Simulation summary

| Formula | System | Method | Remark | Result |
|---|---|---|---|---|
| electron-induced loss of a singly charged fluorine cation from gas-phase TiF4(CO) leaving neutral TiF3(CO) and 2 free electrons | - | PBE0-D3(BJ)//ωB97X-D3(BJ) | not checked against measurements | thermochemical threshold at 0 K 22.76 eV |
| SiH2SiH2 on the silicon-terminated IrSi(011) surface, Miller index referred to axes b < a < c | - | optB88-vdW//rev-vdW-DF2 | the same calculation in rev-vdW-DF2 missed its lab check; an adsorbate has partly split; a pose with a barely broken bond is lower; some starts fell apart, so it may be short-lived | reaction energy of formation from gaseous SiH4 and gaseous H2 -1.63 eV |
| a-SiO2 on (-201)-oriented β-Ga2O3 | O atom (bonded to 1 Si at 1.64 Å and 2 Ga at 2.04 to 2.08 Å; 1.3 Å into the β-Ga2O3 from the interface) in a stack | PBEsol ΔSCF on HSE06 geometries | atoms' shifts narrowly missed their lab check; one small model of the interface | O 1s core-electron binding energy (CEBE) minus its mean inside the β-Ga2O3 0.69 eV; initial-state part of the O 1s shift (relative to the mean line inside the β-Ga2O3) 0.30 eV; final-state (screening) part of the O 1s shift (relative to the mean line inside the β-Ga2O3) 0.39 eV |
| unsupported 6-cation-layer ZrO2 (001) slab cleaved from the antipolar Pbca phase | Miller indices referred to a 10.1 × 5.3 × 5.1 Å cell, under +1.5% biaxial strain, clean surfaces | r²SCAN on r²SCAN+rVV10 geometries | not checked against measurements | E_surf (mean of both faces, relative to the equally strained crystal) 1.7 J/m²; energy difference ΔE relative to the undeformed monoclinic (P21/c) bulk crystal 539.2 meV per cation; bulk energy change from the unstrained monoclinic (P21/c) phase to the parent crystal at the slab's strain 56.3 meV per cation; vacuum-level difference ΔE_vac between the two sides (absolute value) 0.00 eV |
| the gas-phase ion-pair formation e⁻ + InMe2(nPr) → InMe(nPr)⁺ + CH3⁻ + e⁻ | - | CCSD(T)//ωB97X-D3(BJ) | not checked against measurements | thermochemical threshold at 0 K 8.34 eV |
| gaseous AlHEt2 | - | PBE0-D3(BJ) | - | electric dipole moment 0.69 D; E_HOMO -7.09 eV; calculated HOMO-LUMO separation 6.18 eV; vibrational zero-point energy 354.6 kJ mol⁻¹; standard molar entropy S°_m(298 K) 377 J/(mol K); harmonic frequency of the strongest IR band 697 cm^-1 |
| a-Si3N4 surface bearing 4.3 NH2 groups and 4.3 NH groups per nm² | bis(cyclopentadienyl)dimethylhafnium adsorbed, at a gas pressure of 10 Pa, in a 1.16 nm² simulation cell | transition-state theory on rev-vdW-DF2//r²SCAN+rVV10 | not checked against measurements; one patch of a glass that a learned potential made; the slab has a lower form | log₁₀ of the equilibrium fractional surface coverage of the undissociated molecule at 250 °C, reactions excluded -7.6 |
| AlCl3 on 2×1-reconstructed Si0.5Ge0.5(100) with both atoms of each dimer capped by one H | intact molecule, surface coverage 0.82 nm^-2 | RPA@PBEsol//r²SCAN+rVV10 | not checked against measurements; one random arrangement of the alloy; counts from the monomer, though the vapour can be largely dimers | binding energy to the surface (negative if bound) -0.68 eV |
| Ge(100)-(2×1) with 0.5 ML OH and 0.5 ML H (one of each on every dimer, OH all on one side of the row) | gain peak (mostly the antisymmetric C-H stretch of CH3 bonded to C; the lower in wavenumber of 2 such) in the infrared difference spectrum (after less before, reacting groups only, field normal to the surface, 20 cm-1 line width) of the step O-H* + Hf(NEtMe)4 → O-Hf(NEtMe)3* + HNEtMe, slab model with a cell area of 1.3 nm² | r²SCAN+rVV10 | the product may have lower forms | harmonic normal-mode frequency 3058 cm^-1 |
| thermal ALD of Ru on Ru(10-15) from Ru(Me-amd)2(CO)2, then HCOOH | doses: 10 Pa for 2 s then 100 Pa for 10 s, with 5 s purges, Me-amd: N,N'-dimethylacetamidinate | a mean-field microkinetic model on RPBE//rev-vdW-DF2 (worse than guessing on published processes) | this model missed its lab check; every site acts as a step edge in the model; the precursor already loosens a ligand as it lands; the model has no sink for the precursor's carbon, so any that stays limits growth; no sign that the precursor is stable; the window has gaps; near this end, growth that counts as self-limited may still rise with the dose | upper temperature limit of the ALD window (scanned from 50 to 400 °C) 225 °C |
| wurtzite AlN with 4.17% Zn and 4.17% Sn on the cation sublattice | stress-free, Al44Zn2Sn2N48 SQS supercell, one configuration | r2SCAN meta-GGA | - | open-circuit LA velocity along c, v_L^D 10.48 km s⁻¹ |
| pair of neutral In and Ta atoms in vacuum | lowest state found, referenced to the free atoms | scalar-relativistic ωB97M-V | not checked against measurements; lacks spin-orbit coupling, which matters here | potential energy of interaction with the atoms 1.8 Å apart 10.08 eV; potential energy of interaction with the atoms 2 Å apart 3.955 eV; potential energy of interaction with the atoms 2.2 Å apart 0.991 eV; potential energy of interaction with the atoms 2.4 Å apart -0.594 eV; potential energy of interaction with the atoms 2.6 Å apart -1.227 eV |